First-principles data

| crystal | space group | case | method | remark | result |
|---|---|---|---|---|---|
| CdC$_6$O$_4$Cl$_2$·3H$_2$O | C2/c, monoclinic | electrons | HSE06 with spin–orbit coupling | - | peak thermoelectric power factor per relaxation time at 600 K 5.9 ×10¹⁰ W/(m K² s) |
| alpha-magnesium pyrovanadate | - | electrons | HSE06 with spin–orbit coupling | The electrons are so heavy that they may hop rather than move in bands, which the calculation assumes | peak thermoelectric power factor per relaxation time at room temperature 3.5 ×10¹⁰ W/(m K² s); peak thermoelectric power factor per relaxation time at 600 K 3.7 ×10¹⁰ W/(m K² s); peak thermoelectric power factor per relaxation time at 900 K 3.6 ×10¹⁰ W/(m K² s) |
| LaScO3 | R-3c | holes | HSE06 with spin–orbit coupling | - | peak thermoelectric power factor per relaxation time at room temperature 13 ×10¹⁰ W/(m K² s) |
| In$_4$Sb$_2$S$_9$ | P-3c1, trigonal | electrons | r2SCAN with spin–orbit coupling | The undoped crystal's own electrons and holes change the coefficient by 10 μV/K or more up to 10¹⁸ per cm³ at 900 K, and the second set's often at heavier doping and lower temperature too. Those values hang on the gap, and on giving electrons and holes the same relaxation time. r2SCAN usually makes a gap too narrow. HSE06 gives these bands a gap of 1.43 eV | peak thermoelectric power factor per relaxation time at room temperature 19 ×10¹⁰ W/(m K² s); peak thermoelectric power factor per relaxation time at 600 K 38 ×10¹⁰ W/(m K² s); peak thermoelectric power factor per relaxation time at 900 K 50 ×10¹⁰ W/(m K² s) |
| palladinite (palladium monoxide) | - | holes | HSE06 with spin–orbit coupling | - | peak thermoelectric power factor per relaxation time at room temperature 9.6 ×10¹⁰ W/(m K² s); peak thermoelectric power factor per relaxation time at 600 K 32 ×10¹⁰ W/(m K² s); peak thermoelectric power factor per relaxation time at 900 K 59 ×10¹⁰ W/(m K² s) |
| SrSb2F12 | P-1 | holes | r2SCAN with spin–orbit coupling | The holes are so heavy that they may hop rather than move in bands, which the calculation assumes | peak thermoelectric power factor per relaxation time at 900 K 7.3 ×10¹⁰ W/(m K² s) |
| YZnGe | P6$_3$/mmc, hexagonal | electrons | HSE06 with spin–orbit coupling | - | peak thermoelectric power factor per relaxation time at room temperature 1.0 ×10¹⁰ W/(m K² s) |
| CaNiF$_6$ | R-3, rhombohedral | holes | HSE06 with spin–orbit coupling | The holes are so heavy that they may hop rather than move in bands, which the calculation assumes | peak thermoelectric power factor per relaxation time at room temperature 18 ×10¹⁰ W/(m K² s); peak thermoelectric power factor per relaxation time at 600 K 18 ×10¹⁰ W/(m K² s); peak thermoelectric power factor per relaxation time at 900 K 16 ×10¹⁰ W/(m K² s) |
| LiAlSe2 | Pna21 | electrons | HSE06 with spin–orbit coupling | - | peak thermoelectric power factor per relaxation time at 900 K 58 ×10¹⁰ W/(m K² s) |
| Ba$_8$Bi$_4$OF$_2$ | I4/mmm, tetragonal | electrons | HSE06 with spin–orbit coupling | - | peak thermoelectric power factor per relaxation time at room temperature 3.3 ×10¹⁰ W/(m K² s); peak thermoelectric power factor per relaxation time at 600 K 8.5 ×10¹⁰ W/(m K² s); peak thermoelectric power factor per relaxation time at 900 K 15 ×10¹⁰ W/(m K² s) |
| Ba$_3$(BO$_3$)P | P6$_3$/mmc, hexagonal | holes | r2SCAN with spin–orbit coupling | - | peak thermoelectric power factor per relaxation time at 900 K 50 ×10¹⁰ W/(m K² s) |
| ordered ZnSe$_{0.8}$S$_{0.2}$ | P3m1, trigonal | electrons | HSE06 with spin–orbit coupling | - | peak thermoelectric power factor per relaxation time at room temperature 1.5 ×10¹⁰ W/(m K² s); peak thermoelectric power factor per relaxation time at 600 K 3.7 ×10¹⁰ W/(m K² s); peak thermoelectric power factor per relaxation time at 900 K 6.3 ×10¹⁰ W/(m K² s) |
| Bi$_2$Ge$_2$Se$_5$ | P-3m1, trigonal | holes | HSE06 with spin–orbit coupling | - | peak thermoelectric power factor per relaxation time at room temperature 27 ×10¹⁰ W/(m K² s); peak thermoelectric power factor per relaxation time at 600 K 62 ×10¹⁰ W/(m K² s); peak thermoelectric power factor per relaxation time at 900 K 80 ×10¹⁰ W/(m K² s) |
| Sr5Bi2OS | P4/mmm | electrons | HSE06 with spin–orbit coupling | - | peak thermoelectric power factor per relaxation time at room temperature 5.8 ×10¹⁰ W/(m K² s); peak thermoelectric power factor per relaxation time at 600 K 19 ×10¹⁰ W/(m K² s); peak thermoelectric power factor per relaxation time at 900 K 36 ×10¹⁰ W/(m K² s) |
| Li$_2$BaCd$_2$Ge$_2$ | R-3m, rhombohedral | electrons | HSE06 with spin–orbit coupling | - | peak thermoelectric power factor per relaxation time at 600 K 4.5 ×10¹⁰ W/(m K² s) |
| SrZr4(AsO4)6 | R-3 | electrons | HSE06 with spin–orbit coupling | - | peak thermoelectric power factor per relaxation time at room temperature 7.1 ×10¹⁰ W/(m K² s); peak thermoelectric power factor per relaxation time at 600 K 9.0 ×10¹⁰ W/(m K² s); peak thermoelectric power factor per relaxation time at 900 K 11 ×10¹⁰ W/(m K² s) |
| C$_4$H$_6$FKN$_2$O$_6$S | P-1, triclinic | holes | r2SCAN with spin–orbit coupling | The holes are so heavy that they may hop rather than move in bands, which the calculation assumes | peak thermoelectric power factor per relaxation time at room temperature 3.3 ×10¹⁰ W/(m K² s); peak thermoelectric power factor per relaxation time at 600 K 2.5 ×10¹⁰ W/(m K² s); peak thermoelectric power factor per relaxation time at 900 K 2.0 ×10¹⁰ W/(m K² s) |
| Bi2MgTe4 | R-3m | holes | r2SCAN with spin–orbit coupling | The undoped crystal's own electrons and holes change the coefficient by 10 μV/K or more up to 10¹⁹ per cm³ at 600 K and up to 10²⁰ at 900 K, and the second set's often at heavier doping and lower temperature too. Those values, of which some even have their sign reversed, hang on the gap, and on giving electrons and holes the same relaxation time. r2SCAN usually makes a gap too narrow. HSE06 gives these bands a gap of 0.32 eV | peak thermoelectric power factor per relaxation time at 600 K 37 ×10¹⁰ W/(m K² s); peak thermoelectric power factor per relaxation time at 900 K 58 ×10¹⁰ W/(m K² s) |
| distrontium titanate | P2$_1$/c, monoclinic | holes | r2SCAN with spin–orbit coupling | The holes are so heavy that they may hop rather than move in bands, which the calculation assumes | peak thermoelectric power factor per relaxation time at room temperature 7.6 ×10¹⁰ W/(m K² s); peak thermoelectric power factor per relaxation time at 600 K 9.6 ×10¹⁰ W/(m K² s); peak thermoelectric power factor per relaxation time at 900 K 10 ×10¹⁰ W/(m K² s) |
| NaScCl4 | Pbcn | holes | r2SCAN with spin–orbit coupling | The holes are so heavy that they may hop rather than move in bands, which the calculation assumes | peak thermoelectric power factor per relaxation time at room temperature 5.2 ×10¹⁰ W/(m K² s); peak thermoelectric power factor per relaxation time at 600 K 7.2 ×10¹⁰ W/(m K² s) |
| MgH$_4$C$_4$O$_6$ | C2/c, monoclinic | electrons | HSE06 with spin–orbit coupling | - | peak thermoelectric power factor per relaxation time at room temperature 14 ×10¹⁰ W/(m K² s); peak thermoelectric power factor per relaxation time at 600 K 18 ×10¹⁰ W/(m K² s); peak thermoelectric power factor per relaxation time at 900 K 19 ×10¹⁰ W/(m K² s) |
| NbO2I | Pnma | electrons | HSE06 with spin–orbit coupling | - | peak thermoelectric power factor per relaxation time at room temperature 14 ×10¹⁰ W/(m K² s); peak thermoelectric power factor per relaxation time at 600 K 35 ×10¹⁰ W/(m K² s); peak thermoelectric power factor per relaxation time at 900 K 56 ×10¹⁰ W/(m K² s) |
| Li4(OH)3Br | P21/m | holes | HSE06 with spin–orbit coupling | The holes are so heavy that they may hop rather than move in bands, which the calculation assumes | peak thermoelectric power factor per relaxation time at room temperature 6.0 ×10¹⁰ W/(m K² s); peak thermoelectric power factor per relaxation time at 600 K 7.7 ×10¹⁰ W/(m K² s); peak thermoelectric power factor per relaxation time at 900 K 7.8 ×10¹⁰ W/(m K² s) |
| Ba4Bi2O9 | P-1 | holes | r2SCAN with spin–orbit coupling | The undoped crystal's own electrons and holes change the coefficient by 10 μV/K or more up to 10¹⁸ per cm³ at 900 K, and the second set's often at heavier doping and lower temperature too. Those values hang on the gap, and on giving electrons and holes the same relaxation time. r2SCAN usually makes a gap too narrow; The holes are so heavy that they may hop rather than move in bands, which the calculation assumes | peak thermoelectric power factor per relaxation time at 600 K 3.6 ×10¹⁰ W/(m K² s); peak thermoelectric power factor per relaxation time at 900 K 4.9 ×10¹⁰ W/(m K² s) |
| Ga2TeSe4 | I4/m | holes | HSE06 with spin–orbit coupling | - | peak thermoelectric power factor per relaxation time at room temperature 17 ×10¹⁰ W/(m K² s); peak thermoelectric power factor per relaxation time at 600 K 45 ×10¹⁰ W/(m K² s); peak thermoelectric power factor per relaxation time at 900 K 61 ×10¹⁰ W/(m K² s) |
| Bi$_3$InTe$_6$ | R3m, rhombohedral | electrons | HSE06 with spin–orbit coupling | - | peak thermoelectric power factor per relaxation time at room temperature 5.5 ×10¹⁰ W/(m K² s); peak thermoelectric power factor per relaxation time at 600 K 16 ×10¹⁰ W/(m K² s); peak thermoelectric power factor per relaxation time at 900 K 26 ×10¹⁰ W/(m K² s) |
| yttrium dioxymonocyanamide | P6$_3$/mmc, hexagonal | holes | r2SCAN with spin–orbit coupling | - | peak thermoelectric power factor per relaxation time at room temperature 19 ×10¹⁰ W/(m K² s); peak thermoelectric power factor per relaxation time at 600 K 40 ×10¹⁰ W/(m K² s); peak thermoelectric power factor per relaxation time at 900 K 53 ×10¹⁰ W/(m K² s) |
| cubic caesium calcium bromide | - | electrons | HSE06 with spin–orbit coupling | - | maximum S²σ/τ at room temperature for abs(S) ≥ 100 μV/K 2.4 ×10¹⁰ W/(m K² s) |
| ScZn3P3 | P63/mmc | holes | r2SCAN with spin–orbit coupling | The undoped crystal's own electrons and holes change the coefficient by 10 μV/K or more up to 10¹⁹ per cm³ at 600 K and up to 10²⁰ at 900 K, and the second set's often at heavier doping and lower temperature too. Those values hang on the gap, and on giving electrons and holes the same relaxation time. r2SCAN usually makes a gap too narrow | peak thermoelectric power factor per relaxation time at room temperature 5.6 ×10¹⁰ W/(m K² s); peak thermoelectric power factor per relaxation time at 600 K 16 ×10¹⁰ W/(m K² s) |
| CaAuP | P63/mmc | holes | HSE06 with spin–orbit coupling | - | peak thermoelectric power factor per relaxation time at room temperature 3.6 ×10¹⁰ W/(m K² s); peak thermoelectric power factor per relaxation time at 600 K 11 ×10¹⁰ W/(m K² s); peak thermoelectric power factor per relaxation time at 900 K 18 ×10¹⁰ W/(m K² s) |
| Ge$_3$As$_2$Te$_6$ | R3m, rhombohedral | holes | HSE06 with spin–orbit coupling | - | peak thermoelectric power factor per relaxation time at room temperature 5.6 ×10¹⁰ W/(m K² s); peak thermoelectric power factor per relaxation time at 600 K 7.4 ×10¹⁰ W/(m K² s); peak thermoelectric power factor per relaxation time at 900 K 9.8 ×10¹⁰ W/(m K² s) |
| Ca$_3$CoScO$_6$ | R-3c, rhombohedral | holes | HSE06 with spin–orbit coupling | - | peak thermoelectric power factor per relaxation time at room temperature 6.4 ×10¹⁰ W/(m K² s); peak thermoelectric power factor per relaxation time at 600 K 14 ×10¹⁰ W/(m K² s); peak thermoelectric power factor per relaxation time at 900 K 18 ×10¹⁰ W/(m K² s) |